DFT results

[DFT-r2SCAN] Sc3Sb2 (P4/nmm), (001) surface: surface energy σ = 0.62 J m-2
[DFT-r2SCAN] Ti2BiO (Immm) (remark: the magnetic order is undecided): net spin moment = 0.22 μB per atom
[r²SCANh] Ge6Si6PS26 (P1): formation enthalpy = -0.53 eV per atom
[DFT-HSE06] Ca5Mg4V6O24 (I4_122): theoretical direct band gap = 4.94 eV, theoretical density = 3.42 g/cm^3, E_compound − E_competing phases = -32 meV atom⁻¹ [lab value: Ca5Mg4V6O24 (garnet, Ia-3d): optical gap 2.59 eV (powder, diffuse reflectance)]
[DFT-HSE06] In4GeS4 (Pa-3): theoretical direct band gap = 2.01 eV, theoretical electronic band gap E_g with SOC included = 1.96 eV, theoretical density = 4.66 g/cm^3, E_compound − E_competing phases = -9 meV atom⁻¹
[DFT-r2SCAN] MgAu2HfO4 (Pbcn): average volume per atom = 13.5 A^3/atom
[r²SCAN+D4] Al2TaS6 (P-31m), (10-12) surface: surface energy σ = 0.21 J m-2
[DFT-r2SCAN] La6IrGa2 (P-62m): net spin moment = 0.00 μB per atom
[DFT-HSE06] SbPO4 (P2_1/m): theoretical direct band gap = 5.82 eV
[DFT-r2SCAN] NbCo (Pm-3m): max. atomic moment = 1.71 μ_B, magnetic polarization J = 0.74 T, magnitude of the spin polarisation of the Fermi-level density of states = 25 %, energy by which FM order is favored over the best competing order = 56.5 meV per magnetic atom
[DFT-r2SCAN] Mg21Ta10N30 (P-1): net spin moment = 0.00 μB per atom
[DFT-r2SCAN] Zr4PbO2(0001) slab (P6_3/mmc): work function = 4.64 eV
[r²SCAN+rVV10] Rb2GdScO4 (P-31m), gap: HSE06, wavelength: 589, thickness: 500: theoretical Kane energy at the minimum direct band gap = 0.09 eV
[r²SCAN+rVV10] InSn2Bi (I-42d): theoretical density = 6.30 g/cm^3, E_compound − E_competing phases = 99 meV atom⁻¹, cohesive energy = 2.92 eV per atom, DOS at E_F = 0.11 per eV per atom
[r²SCAN+rVV10] CsRb2VSe3S (Cmc21): average volume per atom = 34.4 A^3/atom
[DFT-HSE06] MgBeAsN3 (Cc): theoretical direct band gap = 4.97 eV, theoretical electronic band gap E_g with SOC included = 4.97 eV, theoretical density = 4.13 g/cm^3, E_compound − E_competing phases = 54 meV atom⁻¹
[DFT-HSE06] cobalt blue (CoAl2O4): formation enthalpy = -2.74 eV per atom [lab value: formation enthalpy -1947 kJ/mol (298 K)]
[DFT-r2SCAN] Bi11PtTa3MoO28 (P1): bulk modulus B = 86 GPa
[DFT-r2SCAN] Ti3IrO (Cmcm): theoretical density = 8.71 g/cm^3, E_compound − E_competing phases = 0 meV atom⁻¹, cohesive energy = 6.40 eV per atom, DOS at E_F = 0.66 per eV per atom
[DFT-r2SCAN] LaRhGe2 (Cmcm), (131) surface (remark: on (131), nearest to Rh): DFT-r2SCAN reaction barrier for H2 dissociation starting from the free molecule and clean surface = 0.06 eV
[DFT-HSE06] Ba2(BO3)I (P-3m1): theoretical direct band gap = 5.27 eV
[DFT-r2SCAN] MoRu3 (P63/mmc): bulk modulus B = 321 GPa
[DFT-r2SCAN] Ti3Ru6AlSi2 (Fddd): average volume per atom = 13.4 A^3/atom
[DFT-r2SCAN] NaCo2PtGeO8 (C2/m): formation enthalpy = -1.31 eV per atom